Simulation summary

When an ordered monolayer of the phosphonic acid C11H23O3P (R-PO(OH)2 → RPO3H* + ½ H2, R = undec-10-enyl) on bare Ir(111) (3.93 molecules per nm², 1 per cell) is calculated with rev-vdW-DF2, the number of gauche dihedrals in the tail chains is 0 per cell, the mean molecule–substrate bond count is 2 per molecule and the mean molecule–substrate oxygen–iridium bond distance is 2.17 Å.

We ran rev-vdW-DF2 on an ordered monolayer of the phosphonic acid C4H11O3P (R-PO(OH)2 → RPO3H* + ½ H2, R = butyl) on bare WC(0001), ending in W (3.42 molecules per nm², 1 per cell) and found that its number of gauche dihedrals in the tail chains is 0 per cell, its mean molecule–substrate bond count is 3 per molecule and its mean molecule–substrate oxygen–tungsten bond distance is 2.27 Å.

We ran rev-vdW-DF2 on an ordered monolayer of the carboxylic acid C9H18O2 (R-COOH → RCOO* + ½ H2, R = octyl) on bare Ru(10-10) (3.49 molecules per nm², 2 per cell) and found that its number of gauche dihedrals in the tail chains is 0 per cell, its mean molecule–substrate bond count is 2 per molecule and its mean molecule–substrate oxygen–ruthenium bond distance is 2.07 Å.

We ran rev-vdW-DF2 on an ordered monolayer of the amine C4H11N (R-NH2 → RNH2*, R = butyl) on bare rutile GeO2(110) (4.2 molecules per nm², 3 per cell) (remark: sensitive to the slab's thickness; not every molecule is bonded to the surface) and found that its number of gauche dihedrals in the tail chains is 1 per cell, its mean molecule–substrate bond count is 0.67 per molecule and its mean molecule–substrate nitrogen–germanium bond distance is 2.07 Å.

We ran rev-vdW-DF2 on an ordered monolayer of the aminosilane C10H16F9NSi (O-H* + R-SiMe2(NMe2) → O-SiMe2R* + HNMe2, R = 1H,1H,2H,2H-perfluorohexyl) on hydroxylated α-Al₂O₃(0001) surface with 15.3 bridging OH groups per nm² (molecular coverage 2.56 nm⁻², 2 per periodic cell) and found that its number of gauche dihedrals in the tail chains is 0 per cell, its mean molecule–substrate bond count is 1 per molecule and its mean molecule–substrate silicon–oxygen bond distance is 1.67 Å.

We ran rev-vdW-DF2 on an ordered monolayer of the silanetriol C18H40O3Si (O-H* + R-Si(OH)3 → O-Si(OH)2R* + H2O, R = octadecyl) on Si(111), with one OH on each top Si atom (molecular coverage 3.13 nm⁻², 2 per periodic cell) (remark: the silanes aren't cross-linked) and found that its number of gauche dihedrals in the tail chains is 0 per cell, its mean molecule–substrate bond count is 1 per molecule and its mean molecule–substrate silicon–oxygen bond distance is 1.64 Å.

When an ordered monolayer of the silanetriol C12H25F3O3Si (O-H* + R-Si(OH)3 → O-Si(OH)2R* + H2O, R = 12,12,12-trifluorododecyl) on fully OH-capped 4H-SiC(0001) surface, one OH per topmost Si (molecular coverage 4.88 nm⁻², 2 per periodic cell) is calculated with rev-vdW-DF2 (remark: on the hexagonally stacked one of this polytype's two terraces; the silanes aren't cross-linked), the number of gauche dihedrals in the tail chains is 0 per cell, the mean molecule–substrate bond count is 1 per molecule and the mean molecule–substrate silicon–oxygen bond distance is 1.67 Å.

We ran rev-vdW-DF2 on an ordered monolayer of the amine C10H6F17N (R-NH2 → RNH2*, R = 1H,1H,2H,2H-perfluorodecyl) on bare hexagonal La2O3(0001) (2.99 molecules per nm², 2 per cell) and found that its number of gauche dihedrals in the tail chains is 1 per cell, its mean molecule–substrate bond count is 1 per molecule and its mean molecule–substrate nitrogen–lanthanum bond distance is 2.75 Å.

We ran rev-vdW-DF2 on an ordered monolayer of the phosphonic acid C12H24F3O3P (R-PO(OH)2 → RPO3H* + ½ H2, R = 12,12,12-trifluorododecyl) on (111) face of bare silver (molecular coverage 3.97 nm⁻², 2 per periodic cell) and found that its number of gauche dihedrals in the tail chains is 0 per cell, its mean molecule–substrate bond count is 3 per molecule and its mean molecule–substrate oxygen–silver bond distance is 2.38 Å.

When an ordered monolayer of the thiol C8H18S (R-SH → RS* + ½ H2, R = octyl) on bare Pd(111) (3.81 molecules per nm², 1 per cell) is calculated with rev-vdW-DF2 (remark: r2SCAN+rVV10's magnetism here may be an artefact), the number of gauche dihedrals in the tail chains is 0 per cell, the mean molecule–substrate bond count is 3 per molecule and the mean molecule–substrate sulfur–palladium bond distance is 2.43 Å.

We ran rev-vdW-DF2 on an ordered monolayer of the phosphonic acid C4H11O3P (R-PO(OH)2 → RPO3H* + ½ H2, R = butyl) on (111) face of bare platinum (molecular coverage 5 nm⁻², 1 per periodic cell) (remark: includes a rearrangement of the surface) and found that its number of gauche dihedrals in the tail chains is 0 per cell, its mean molecule–substrate bond count is 2 per molecule and its mean molecule–substrate oxygen–platinum bond distance is 2.17 Å.

When an ordered monolayer of the alkyne C10H18 (R-C≡CH → RCC* + ½ H2, R = octyl) on (111) face of bare aluminum (molecular coverage 4.15 nm⁻², 2 per periodic cell) is calculated with rev-vdW-DF2, the number of gauche dihedrals in the tail chains is 0 per cell, the mean molecule–substrate bond count is 1.5 per molecule and the mean molecule–substrate carbon–aluminum bond distance is 2.09 Å.

When an ordered monolayer of the phosphonic acid C12H24F3O3P (R-PO(OH)2 → RPO3H* + ½ H2, R = 12,12,12-trifluorododecyl) on bare TiN(100) (3.74 molecules per nm², 1 per cell) is calculated with rev-vdW-DF2, the number of gauche dihedrals in the tail chains is 0 per cell, the mean molecule–substrate bond count is 2 per molecule and the mean molecule–substrate oxygen–titanium bond distance is 2.07 Å.

When an ordered monolayer of the phosphonic acid C10H6F17O3P (R-PO(OH)2 → RPO3* + H2, R = 1H,1H,2H,2H-perfluorodecyl) on bare Rh(111) (3.22 molecules per nm², 2 per cell) is calculated with rev-vdW-DF2, the number of gauche dihedrals in the tail chains is 0 per cell, the mean molecule–substrate bond count is 3 per molecule and the mean molecule–substrate oxygen–rhodium bond distance is 2.05 Å.

We ran rev-vdW-DF2 on an ordered monolayer of the carboxylic acid C13H23F3O2 (R-COOH → RCOO* + ½ H2, R = 12,12,12-trifluorododecyl) on (111) face of bare gold (molecular coverage 4.58 nm⁻², 1 per periodic cell) (remark: without the herringbone reconstruction) and found that its number of gauche dihedrals in the tail chains is 0 per cell, its mean molecule–substrate bond count is 2 per molecule and its mean molecule–substrate oxygen–gold bond distance is 2.24 Å.

We ran rev-vdW-DF2 on an ordered monolayer of the thiol C11H25NS (R-SH → RS* + ½ H2, R = 11-aminoundecyl) on bare RuAl(110) (3.99 molecules per nm², 1 per cell) (remark: r2SCAN+rVV10's magnetism here may be an artefact) and found that its number of gauche dihedrals in the tail chains is 0 per cell, its mean molecule–substrate bond count is 2 per molecule and its mean molecule–substrate sulfur–ruthenium bond distance is 2.33 Å.

We ran rev-vdW-DF2 on an ordered monolayer of the thiol C10H5F17S (R-SH → RS* + ½ H2, R = 1H,1H,2H,2H-perfluorodecyl) on (111) face of bare nickel (molecular coverage 2.4 nm⁻², 1 per periodic cell) and found that its number of gauche dihedrals in the tail chains is 0 per cell, its mean molecule–substrate bond count is 3 per molecule and its mean molecule–substrate sulfur–nickel bond distance is 2.18 Å.